formula  symmetry  system  functional  electronic density of states near the Fermi level (within about 0.4 eV) [states/eV per atom]
Ti2Ag  I4/mmm  Au substituting for Ti, 1 in 18  PBEsol  0.855
Y6RhIn2  P-62m  neutral Y vacancy (13-fold site), 27-atom cell  r2SCAN  1.160
Y₆Ge₂As₃Se  P1̄  neutral boron interstitial (Bᵢ), 36-atom cell  SG4  0.284
Pd2Si  P31m  Re substituting for Si (site 2 of 2), 1 in 9  optB88-vdW  0.336